Computed values

With hybrid DFT (HSE06), we obtain for orthorhombic Ca4AuSnN2 (110) [Amm2, No. 38] (t_film = 5.7 Å) an electron affinity χ of 2.31 eV.
With hybrid DFT (HSE06), we obtain for a (010) film of MgCdZnTe3 (about 9 Å thick (on the ordered crystal's own axes), with Se for the outermost Te) an electron affinity χ of 3.63 eV.
Calculations on monoclinic PbSn5Se6 (010) [C2/m, No. 12] (t_film = 12.7 Å) with BEEF-vdW yield an electron affinity χ of 4.09 eV.
Calculations on an atomically thin sheet of monoclinic ordered W0.2Mo0.8S2 [Cm, No. 8] (1 layer thick) with r²SCAN+D3(BJ) yield an electron affinity χ of 4.31 eV.